* tetragonal MnSrSb₂ (No. 129), (100) facet, t_film = 6.5 Å: GGA-PBEsol (remark: not the ground state) density of states within about 0.2 eV of the Fermi level 0.609 states/eV per atom, spin polarisation near the Fermi level -15.44 %, largest spin moment on one atom 2.428 μB
* IrVNbTi, thin (110)-oriented layer, thickness ~13 Å, Co replacing the outermost Ir atoms: GGA-PBEsol density of states within about 0.2 eV of the Fermi level 0.996 states/eV per atom
* monoclinic Rb₃As₂ (No. 15), (110) facet, t_film = 18.9 Å: N12 density of states within about 0.2 eV of the Fermi level 0.960 states/eV per atom
* cubic ZnIrMnTi (No. 216), (110) facet, t_film = 8.5 Å: mBEEF (remark: doubtful) density of states within about 0.2 eV of the Fermi level 0.473 states/eV per atom, spin polarisation near the Fermi level 11.95 %, largest spin moment on one atom 4.065 μB
* rhombohedral Sn₃Cu₂Au (No. 148), (112̄0) facet, t_film = 10.9 Å: HSEsol density of states within about 0.2 eV of the Fermi level 0.324 states/eV per atom
* tetragonal palladium(II) selenide (No. 131), (101) facet, t_film = 12.7 Å: r²SCAN+SOC density of states within about 0.2 eV of the Fermi level 0.153 states/eV per atom
* orthorhombic ZnCu₂Au (No. 47), (110) facet, t_film = 4.4 Å: GGA-PBEsol (remark: doubtful) density of states within about 0.2 eV of the Fermi level 0.381 states/eV per atom
* orthorhombic NbVO₄ (No. 35), (100) facet, t_film = 6.6 Å: r²SCAN+SOC density of states within about 0.2 eV of the Fermi level 0.175 states/eV per atom, largest spin moment on one atom 1.499 μB, largest orbital moment on one atom, in size 0.025 μB
* NbCoP (P-62m), (10-10) surface, 10.4 Å film: GGA-PBEsol density of states within about 0.2 eV of the Fermi level 1.155 states/eV per atom
* PdPtSb2 (P-3m1), (10-10) surface, 7.1 Å film: rev-vdW-DF2 density of states within about 0.2 eV of the Fermi level 0.695 states/eV per atom
* L12 Rh₃Sc, (311) facet, t_film = 7.0 Å: GGA-PBEsol density of states within about 0.2 eV of the Fermi level 1.159 states/eV per atom
* orthorhombic vanadium(III) oxide chloride (No. 59), 2D sheet, number of layers: 2: LDA density of states within about 0.2 eV of the Fermi level 0.987 states/eV per atom, spin polarisation near the Fermi level 100 %, largest spin moment on one atom 1.495 μB
* tetragonal RhMnSrGe₂ (No. 119), (100) facet, t_film = 4.1 Å: HSE06 density of states within about 0.2 eV of the Fermi level 0.533 states/eV per atom, spin polarisation near the Fermi level 13.00 %, largest spin moment on one atom 4.222 μB
* SrPdZnGe2 (I-4m2): LDA density of states within about 0.2 eV of the Fermi level 0.342 states/eV per atom
* orthorhombic ordered HfTa₀.₅Nb₀.₅Ge (No. 71), (001) facet, t_film = 14.7 Å: N12 density of states within about 0.2 eV of the Fermi level 0.607 states/eV per atom
* Ni₂Co, thin (001)-oriented layer, thickness ≈ 12 Å, indexed as {111} in the underlying cubic cell, Cu substituted for the outermost Ni: HSE06 density of states within about 0.2 eV of the Fermi level 0.256 states/eV per atom, spin polarisation near the Fermi level -9.96 %, largest spin moment on one atom 2.164 μB
* MgAgBi (F-43m): GGA-PBEsol density of states within about 0.2 eV of the Fermi level 0.214 states/eV per atom, mean Fermi velocity 8.379 10⁵ m/s, shear modulus (Hill average) 18.16 GPa, Young's modulus (Hill average) 49.45 GPa, elastic constant C11 74.68 GPa, elastic constant C12 51.79 GPa
* α-titanium(III) chloride, 2D sheet, number of layers: 2: LDA density of states within about 0.2 eV of the Fermi level 0.801 states/eV per atom, spin polarisation near the Fermi level 98.96 %, largest spin moment on one atom 0.738 μB
* RuNb₃, thin (010)-oriented layer, roughly 9 Å in thickness, corresponding to a {110} face of the cubic parent: GGA-PBEsol density of states within about 0.2 eV of the Fermi level 0.856 states/eV per atom
* rhombohedral Ni₃PtCo (No. 160), (112̄0) facet, t_film = 6.4 Å: GGA-PBEsol density of states within about 0.2 eV of the Fermi level 1.441 states/eV per atom, spin polarisation near the Fermi level -69.08 %, largest spin moment on one atom 1.952 μB
* orthorhombic Mo₂W₃Nb (No. 74), (001) facet, t_film = 9.0 Å: r²SCAN+SOC density of states within about 0.2 eV of the Fermi level 0.630 states/eV per atom
* tetragonal NbYSi (No. 129), (100) facet, t_film = 7.9 Å: r²SCAN density of states within about 0.2 eV of the Fermi level 0.861 states/eV per atom
* tetragonal Al₅NiCo₄ (No. 123), (110) facet, t_film = 8.0 Å: HISS density of states within about 0.2 eV of the Fermi level 0.214 states/eV per atom
* triclinic Cu₅Pt₄Co (No. 2): GGA-PBEsol density of states within about 0.2 eV of the Fermi level 0.874 states/eV per atom, spin polarisation near the Fermi level -45.07 %, shear modulus (Hill average) 70.28 GPa, Young's modulus (Hill average) 190.4 GPa, largest spin moment on one atom 1.921 μB, Poisson's ratio (Hill average) 0.355
* In₂Ag₃Au₄, thin (001)-oriented layer, ~8 Å thick, indexed on the ordered crystal's axes, outermost Ag replaced by Ni: LDA density of states within about 0.2 eV of the Fermi level 0.555 states/eV per atom
* tetragonal CoMo₄Nb₅ (No. 123), (110) facet, t_film = 4.5 Å: vdW-DF3-opt1 (remark: doubtful) density of states within about 0.2 eV of the Fermi level 1.379 states/eV per atom
* cubic LaN₂ (No. 225), (110) facet, t_film = 8.1 Å: LDA density of states within about 0.2 eV of the Fermi level 0.654 states/eV per atom
* CrRuIrGa (F-43m), (110) surface, 8.4 Å film: LDA (remark: not the ground state) density of states within about 0.2 eV of the Fermi level 1.079 states/eV per atom, spin polarisation near the Fermi level 49.54 %, largest spin moment on one atom 2.281 μB
* tetragonal Ni₃Fe₂Mn (No. 129), (100) facet, t_film = 7.0 Å: GGA-PBEsol density of states within about 0.2 eV of the Fermi level 1.144 states/eV per atom, spin polarisation near the Fermi level -38.57 %, largest spin moment on one atom 3.815 μB
* tetragonal PtIrW₂ (No. 123), (110) facet, t_film = 9.6 Å: r²SCAN (remark: doubtful) density of states within about 0.2 eV of the Fermi level 0.763 states/eV per atom
* Ru3Ir2NiAl2, (110) film, about 8 Å thick (on the ordered crystal's own axes), with Cu for the outermost Al: GGA-PBEsol density of states within about 0.2 eV of the Fermi level 1.041 states/eV per atom
* Sc4AgZn (P4/mmm), (110) surface, 9.2 Å film: GGA-PBEsol density of states within about 0.2 eV of the Fermi level 1.433 states/eV per atom